Computed values

Formula; Symmetry; Functional; Reflectivity at 450 nm [%]; Reflectivity at 550 nm [%]; Reflectivity at 633 nm [%]; Reflectivity at 650 nm [%]
hcp elemental cadmium; -; r2SCAN meta-GGA; 86; 84; 77; 74
Fe4Rh; C2/m, monoclinic; r2SCAN meta-GGA; 52; 55; 58; 59
Sc8P4S3; C2/m, monoclinic; r2SCAN meta-GGA; 31; 29; 24; 25
Ba2Zn4Ga; P2_1/m, monoclinic; r2SCAN meta-GGA; 52; 54; 56; 56
TiTa3Mo4; P4/mmm, tetragonal; r2SCAN meta-GGA; 50; 50; 53; 54
AgIn4F12; I4/mmm, tetragonal; r2SCAN meta-GGA; 0.0; 1; 8; 12
Cu8GaAl2; C2/m; r2SCAN meta-GGA; 56; 56; 68; 72
YMgZn2; P63/mmc; r2SCAN meta-GGA; 51; 56; 57; 57
ordered TaGa1.5Al1.5; P-4m2, tetragonal; r2SCAN meta-GGA; 56; 53; 52; 52
Ba3Au4Zn2Al2; P-3m1, trigonal; r2SCAN meta-GGA; 52; 57; 60; 60
Hf6RuRh5; Cmmm, orthorhombic; r2SCAN meta-GGA; 34; 34; 50; 53
Y2PtCu; P21/m; r2SCAN meta-GGA; 41; 48; 56; 58